Calculated properties

cubic PbKCl₃ by revPBE+D3(BJ) (remark: doubtful: it includes the strain energy of another functional's geometry) → formation energy -1.6 eV/atom
Re2SSe3, sheet by GGA-PBE → formation energy -0.2 eV/atom
SbAsTa₂O₈ in P1, no. 1 by WC (remark: doubtful: it includes the strain energy of another functional's geometry) → formation energy -2.2 eV/atom
GaAuF₄ in Cmmm, no. 65 by DFT-LDA (remark: doubtful: it includes the strain energy of another functional's geometry) → formation energy -1.8 eV/atom
ordered Sn₀.₅Ge₀.₅Bi₂Se₄, sheet by r²SCAN → formation energy -0.4 eV/atom
Pb₂Ag₂ZrCa in P-62m, no. 189 by PET-MAD-S 1.6 (machine-learned potential) → formation energy -0.3 eV/atom
AuNi3 in Pm-3m by GGA-PBE → formation energy 0.1 eV/atom
Pt₃TaSSe₇ in P3m1, no. 156 by PET-OMat-S (machine-learned potential) (remark: doubtful: it includes the strain energy of another functional's geometry) → formation energy -0.5 eV/atom
Ta₄CN₃ in Cmmm, no. 65 by GGA-PBE → formation energy -0.8 eV/atom
Rh₄FeCrGe₂ in R-3m, no. 166 by GGA-PBE (remark: doubtful: it includes the strain energy of another functional's geometry) → formation energy -0.3 eV/atom
ScBN₂ in C2/m, no. 12 by rev-vdW-DF2 → formation energy -1.3 eV/atom
Sn₆C₅Ge in P3m1, no. 156 by r²SCAN+rVV10 (remark: doubtful: it includes the strain energy of another functional's geometry) → formation energy 0.7 eV/atom
ReTaS₄ in P-6m2, no. 187 by PBE+D3(BJ) → formation energy -0.8 eV/atom
Au₅Rb in P6/mmm, no. 191 by revPBE (remark: doubtful: it includes the strain energy of another functional's geometry) → formation energy -0.2 eV/atom
ordered Ga₀.₄Al₀.₆Sb₀.₈As₀.₂ in Imm2, no. 44 by MS2 → formation energy -0.2 eV/atom
ordered In₀.₆Al₀.₄P₀.₄Sb₀.₆ in Imm2, no. 44 by DFT-LDA → formation energy -0.2 eV/atom
W₂Ta₂CN₃ in Cm, no. 8 by GGA-PBEsol → formation energy -0.4 eV/atom
Co₂Hf₉As₄ in P4/mbm, no. 127 by GGA-PBE → formation energy -0.7 eV/atom
Sc₄Y₃N₇ in R-3m, no. 166, R-3m atomic arrangement with 43% mixed pairs by PET-MAD-S 1.6 (machine-learned potential) → formation energy -2.1 eV/atom
Sn₂PbAu₂Mg in R3m, no. 160 by MACE-MPA-0 (machine-learned potential) → formation energy -0.3 eV/atom
ordered Nb₀.₅Ta₀.₅Si in Pmm2, no. 25 by GGA-PBEsol → formation energy -0.4 eV/atom
KYSn2O6 in Amm2 by MACE-MPA-0+D3(BJ) (machine-learned potential) → formation energy -2.3 eV/atom
ordered TiGe₀.₅Si₁.₅ in Aem2, no. 39 by DFT-LDA → formation energy -0.4 eV/atom
CuS in P42/mmc by PBE+D4 → formation energy -0.2 eV/atom; vs measured: CuS (covellite, P63/mmc): formation enthalpy -53.1 kJ/mol, or -0.275 eV/atom (298.15 K)
YNbO4 in Cmmm by DFT-LDA (remark: doubtful: it includes the strain energy of another functional's geometry) → formation energy -3.4 eV/atom
AlB₅P₆ in Amm2, no. 38 by optB86b-vdW (remark: doubtful: it includes the strain energy of another functional's geometry) → formation energy 0.1 eV/atom
VTa₂Sc in Pmm2, no. 25 by PET-OMat-S (machine-learned potential) → formation energy 0.2 eV/atom
ordered ZnGe₀.₂₅Si₀.₇₅Sb₂ in P-4, no. 81 by DFT-LDA → formation energy 0.0 eV/atom
ordered W₀.₅Mo₀.₅PBr in P-6m2, no. 187 by rev-vdW-DF2 → formation energy 0.0 eV/atom
Hg2SeTe in P2 by MACE-MPA-0 (machine-learned potential) → formation energy -0.1 eV/atom
CuAu-ordered Al₀.₅Ga₀.₅N by DFT-LDA → formation energy -1.5 eV/atom
In₂NSb in P3m1, no. 156 by WC → formation energy 0.2 eV/atom